According to HSE06, Na<sub>Sr</sub> in Aurivillius-phase SrBi<sub>2</sub>Ta<sub>2</sub>O<sub>9</sub> [Cmc2<sub>1</sub>] (each chemical potential set to the energy per atom of the pure element) (remark: not checked against measurements) has a formation energy (charge -1, Fermi level at VBM) of 5.49 eV.
At the r²SCAN+rVV10 with HSE06 band edges level, Fe<sub>i</sub> in Te1 Zn1 (under the most favourable growth conditions for the dopant, Δμ_Fe = 0 eV relative to the elemental phase) (remark: a lower state may be missing; not checked against measurements) shows a formation energy (charge +2, Fermi level at VBM) of 1.09 eV, a formation energy (charge +1, Fermi level at VBM) of 1.27 eV, a formation energy (charge -2, Fermi level at VBM) of 7.90 eV and a formation energy for E<sub>F</sub> in the middle of the band gap of 2.43 eV.
According to r²SCAN with HSE06 band edges, Pt<sub>i</sub> in Mg1 O2 Zn1 [Pmc2<sub>1</sub>] (ordered alloy, at the chemical-potential limit that minimizes the defect formation energy, μ_Pt = 0 eV referenced to the element) (remark: a lower state may be missing; not checked against measurements) has a formation energy (charge +2, Fermi level at VBM) of 1.09 eV, a formation energy (charge +1, Fermi level at VBM) of 2.46 eV, a formation energy (charge 0, Fermi level at VBM) of 4.43 eV and a formation energy for E<sub>F</sub> in the middle of the band gap of 4.40 eV.
At the r²SCAN+rVV10 with HSE06 band edges level, Na on Pb's site in rock-salt PbSe [Fm-3m] (in the growth that favours it most, with chemical potentials relative to the elements of -1.78 eV for Na and -1.14 eV for Pb) (remark: not checked against measurements) shows a formation energy (charge -1, Fermi level at VBM) of -0.13 eV and a formation energy for E<sub>F</sub> in the middle of the band gap of -0.49 eV.
At the r²SCAN with HSE06 band edges level, N<sub>i</sub> in Al1 As8 Ga7 [F-43m] (ordered alloy, at the chemical-potential limit that minimizes the defect formation energy, μ_N = -2.01 eV referenced to the element) (remark: a lower state may be missing; the defect may not keep this charge in a larger cell; not checked against measurements) shows a formation energy (charge +2, Fermi level at VBM) of 4.87 eV.
According to r²SCAN with HSE06 band edges, Sc<sub>Li</sub> in ferroelectric LiNbO<sub>3</sub> [R3c] (best-case growth conditions for incorporation, μ_Sc = -4.38 eV and μ_Li = -1.75 eV with the elemental standard states as zero) (remark: not checked against measurements) has a formation energy (charge +2, Fermi level at VBM) of -7.41 eV and a formation energy for E<sub>F</sub> in the middle of the band gap of -2.38 eV.
According to r²SCAN with HSE06 band edges, Mn<sub>i</sub> in Al7 B1 N8 [Cm] (ordered alloy, at the chemical-potential limit that minimizes the defect formation energy, μ_Mn = -0.09 eV referenced to the element) (remark: a lower state may be missing; the host itself is unstable; the chemical potentials are unsure; an unsure finite-size correction; not checked against measurements) has a formation energy (charge +4, Fermi level at VBM) of -3.25 eV and a formation energy (charge +3, Fermi level at VBM) of -2.88 eV.
At the r²SCAN with HSE06 band edges level, Au<sub>Mg</sub> in Mg1 Se8 Zn7 [F-43m] (chemically ordered alloy, growth conditions giving the lowest formation energy, Δμ(Au) = 0 eV, Δμ(Mg) = -2.68 eV with respect to elemental Au and Mg) (remark: the defect may not keep this charge in a larger cell; not checked against measurements) shows a formation energy (charge +2, Fermi level at VBM) of 1.60 eV.
According to r²SCAN with HSE06 band edges, As on Zn's site in MgZn3Se4 [P-43m] (an ordered alloy, in the growth that favours it most, with chemical potentials relative to the elements of -0.01 eV for As and -1.48 eV for Zn) (remark: not checked against measurements) has a formation energy (charge +2, Fermi level at VBM) of -0.09 eV, a formation energy (charge +1, Fermi level at VBM) of 0.09 eV, a formation energy (charge 0, Fermi level at VBM) of 1.84 eV, a formation energy (charge -1, Fermi level at VBM) of 4.12 eV, a formation energy (charge -2, Fermi level at VBM) of 7.00 eV and a formation energy (charge -3, Fermi level at VBM) of 10.26 eV.
At the r²SCAN+rVV10 with HSE06 band edges level, O<sub>Sb</sub> in Al1 Ga1 Sb2 [P-4m2] (chemically ordered alloy, growth conditions giving the lowest formation energy, Δμ(O) = -5.57 eV, Δμ(Sb) = -0.41 eV with respect to elemental O and Sb) (remark: not checked against measurements) shows a formation energy (charge +1, Fermi level at VBM) of 2.84 eV, a formation energy (charge 0, Fermi level at VBM) of 3.51 eV, a formation energy (charge -1, Fermi level at VBM) of 3.97 eV, a formation energy (charge -2, Fermi level at VBM) of 5.12 eV and a formation energy for E<sub>F</sub> in the middle of the band gap of 3.39 eV.
At the r²SCAN with HSE06 band edges level, Cr<sub>Al</sub> in Al3 Ga1 P4 [P-43m] (chemically ordered alloy, growth conditions giving the lowest formation energy, Δμ(Cr) = -1.01 eV, Δμ(Al) = -1.35 eV with respect to elemental Cr and Al) (remark: not checked against measurements) shows a formation energy (charge +1, Fermi level at VBM) of 0.86 eV, a formation energy (charge 0, Fermi level at VBM) of 1.63 eV, a formation energy (charge -1, Fermi level at VBM) of 3.19 eV, a formation energy (charge -2, Fermi level at VBM) of 5.47 eV and a formation energy for E<sub>F</sub> in the middle of the band gap of 1.63 eV.
According to r²SCAN with HSE06 band edges, Ag on Zr's site in monoclinic ZrO2 [P21/c] (in the growth that favours it most, with chemical potentials relative to the elements of 0 eV for Ag and -9.04 eV for Zr) (remark: not checked against measurements) has a formation energy (charge +1, Fermi level at VBM) of 2.81 eV.
At the r²SCAN+rVV10 with HSE06 band edges level, Sn<sub>Te</sub> in rhombohedral Bi<sub>2</sub>Te<sub>3</sub> [R-3m] (at the 6c position surrounded by 3 Bi and 2 Te atoms at 3.36 Å on average, optimal growth conditions for incorporation there, with Sn and Te chemical potentials of -0.12 and -0.45 eV referenced to the pure elements) (remark: not checked against measurements) shows a formation energy (charge 0, Fermi level at VBM) of 1.18 eV, a formation energy (charge -1, Fermi level at VBM) of 1.55 eV and a formation energy for E<sub>F</sub> in the middle of the band gap of 1.13 eV.
At the r²SCAN with HSE06 band edges level, Ca<sub>Cd</sub> in zincblende CdS [F-43m] (best-case growth conditions for incorporation, μ_Ca = -3.28 eV and μ_Cd = 0 eV with the elemental standard states as zero) (remark: not checked against measurements) shows a formation energy (charge +2, Fermi level at VBM) of 1.34 eV, a formation energy (charge 0, Fermi level at VBM) of 0.78 eV and a formation energy for E<sub>F</sub> in the middle of the band gap of 0.78 eV.
At the HSE06 level, Pt<sub>Mg</sub> in MgAl<sub>2</sub>O<sub>4</sub> spinel (each chemical potential set to the energy per atom of the pure element) (remark: a hybrid suits this metal reservoir poorly; not checked against measurements) shows a formation energy (charge -1, Fermi level at VBM) of 12.86 eV and a formation energy (charge -2, Fermi level at VBM) of 17.79 eV.
At the r²SCAN+rVV10 with HSE06 band edges level, Li<sub>i</sub> in rhombohedral Bi<sub>2</sub>Se<sub>3</sub> (under the most favourable growth conditions for the dopant, Δμ_Li = -1.84 eV relative to the elemental phase) (remark: a lower state may be missing; not checked against measurements) shows a formation energy (charge +1, Fermi level at VBM) of -0.45 eV and a formation energy for E<sub>F</sub> in the middle of the band gap of -0.04 eV.
According to r²SCAN with HSE06 band edges, Gd<sub>Ga</sub> in Al7 Ga1 N8 [Cm] (chemically ordered alloy, growth conditions giving the lowest formation energy, Δμ(Gd) = -2.37 eV, Δμ(Ga) = -0.03 eV with respect to elemental Gd and Ga) (remark: not converged with the cell's size; the guest's 4f shell is frozen; not checked against measurements) has a formation energy (charge 0, Fermi level at VBM) of 2.46 eV, a formation energy (charge -1, Fermi level at VBM) of 8.26 eV and a formation energy for E<sub>F</sub> in the middle of the band gap of 2.46 eV.
According to r²SCAN with HSE06 band edges, interstitial P in InAl3As4 [P-43m] (an ordered alloy, in the growth that favours it most, with chemical potentials relative to the elements of -0.24 eV for P) (remark: a lower state may be missing; an unsure finite-size correction; not checked against measurements) has a formation energy (charge +3, Fermi level at VBM) of 2.57 eV.
At the r²SCAN with HSE06 band edges level, Bi<sub>C</sub> in C1 N4 Si2 [Aea2] (μ_Bi − μ_Bi(elemental) = 0 eV, μ_C − μ_C(elemental) = 0 eV) (remark: the host itself is unstable; the chemical potentials are unsure; not converged with the cell's size; not checked against measurements) shows a formation energy (charge -1, Fermi level at VBM) of 6.71 eV, a formation energy (charge -2, Fermi level at VBM) of 11.35 eV and a formation energy for E<sub>F</sub> in the middle of the band gap of 3.83 eV.
At the r²SCAN with HSE06 band edges level, Cd<sub>W</sub> in O3 W1 [P2<sub>1</sub>/c] (μ_Cd − μ_Cd(elemental) = 0 eV, μ_W − μ_W(elemental) = 0 eV) (remark: not checked against measurements) shows a formation energy (charge +4, Fermi level at VBM) of 6.34 eV, a formation energy (charge +3, Fermi level at VBM) of 6.84 eV, a formation energy (charge +2, Fermi level at VBM) of 7.68 eV, a formation energy (charge +1, Fermi level at VBM) of 8.93 eV, a formation energy (charge 0, Fermi level at VBM) of 10.27 eV and a formation energy (charge -1, Fermi level at VBM) of 12.35 eV.
According to r²SCAN with HSE06 band edges, Y<sub>Nb</sub> in B-Nb<sub>2</sub>O<sub>5</sub> [C2/c] (best-case growth conditions for incorporation, μ_Y = -9.03 eV and μ_Nb = -7.36 eV with the elemental standard states as zero) (remark: not checked against measurements) has a formation energy (charge 0, Fermi level at VBM) of 3.75 eV.
According to r²SCAN with HSE06 band edges, C<sub>As</sub> in Al8 As7 Sb1 [F-43m] (ordered-alloy host, defect on the 24g Wyckoff position with 4 Al neighbours (mean distance 2.47 Å), growth extreme that favours the defect, μ_C − μ_C(elemental) = 0 eV, μ_As − μ_As(elemental) = -0.86 eV) (remark: not checked against measurements) has a formation energy (charge -1, Fermi level at VBM) of 2.08 eV and a formation energy for E<sub>F</sub> in the middle of the band gap of 1.26 eV.
According to HSE06, Cd<sub>Ga</sub> in Ga1 In1 O4 Zn1 [R3m] (each chemical potential set to the energy per atom of the pure element) (remark: not checked against measurements) has a formation energy (charge +1, Fermi level at VBM) of 4.26 eV.
According to r²SCAN with HSE06 band edges, B on O's site in Si2ON2 [Cmc21] (in the growth that favours it most, with chemical potentials relative to the elements of -0.51 eV for B and -4.66 eV for O) (remark: an unsure finite-size correction; not checked against measurements) has a formation energy (charge +4, Fermi level at VBM) of 1.41 eV.